Simulation summary

Compound & Case & Method & Remark & Result \\
\hline
an NbOI2-type monolayer of TaOBrI (Br above, I below) & relaxed from a polar start & r2SCAN+rVV10 & not checked against measurements; it has no polar well & Ta–O distance, CN(Ta) = 6 1.93 angstrom; shortest Ta-Br bond distance (Ta coordination number 6) 2.59 angstrom; largest Ta–Br interatomic distance for Ta with 6 neighbours 2.71 angstrom; shortest Ta-I bond distance (Ta coordination number 6) 2.76 angstrom; largest Ta–I interatomic distance for Ta with 6 neighbours 2.85 angstrom \\
transition state for the gas-phase protolysis reaction Ta(CH$_{3}$O)$_{2}$(OH)$_{3}$ + H$_{2}$O → Ta(CH$_{3}$O)(OH)$_{4}$ + CH$_{3}$OH & singlet path & ωB97X-D3(BJ) & - & distance between the Ta and O atoms of the bond being broken 2.18 angstrom; MBO(Ta–O) for the breaking bond 0.54; distance between the H and O atoms of the bond being broken 1.22 angstrom; MBO(H–O) for the breaking bond 0.49; d(Ta–O) of the forming bond 2.20 angstrom; forming-bond Ta-O Mayer BO 0.57 \\
second transition state for Ta–O bond cleavage in TaO(OH)$_{2}$-OTaO(OH)$_{2}$ (Ta$_{2}$O$_{5}$ cluster model) by H$_{3}$PO$_{4}$ in aqueous solution & 1 further explicit water, etchant at 1 mol/L, a path on which the metal first binds the new group; at this point: Ta-O forms and H transfer & B3LYP-D4/C-PCM & - & interatomic distance r(Ta-O) for the bond to the departing group 1.943 angstrom; imaginary-mode frequency ν$_{i}$ (magnitude) 792 cm-1; incipient Ta–O bond length 2.550 angstrom; angle θ between the incipient bond and the bond to the leaving group (LG) 85 deg \\
the transition state of the gas-phase ligand exchange Ta(CH3O)5 + AlCl3 → Ta(CH3O)4Cl + Al(CH3O)Cl2 & singlet path, step 1 of 2 & ωB97X-D3(BJ) & - & Ta–O separation for the bond that undergoes scission in the reaction 2.14 angstrom; Mayer bond order for the tantalum–oxygen bond that undergoes cleavage in the reaction 0.48; Al–Cl separation for the bond that undergoes scission in the reaction 2.12 angstrom; Mayer bond order for the aluminum–chlorine bond that undergoes cleavage in the reaction 1.06; d(Ta–Cl) for the bond formed by the reaction 3.78 angstrom; Mayer bond order of the Ta–Cl bond formed in the reaction 0.06 \\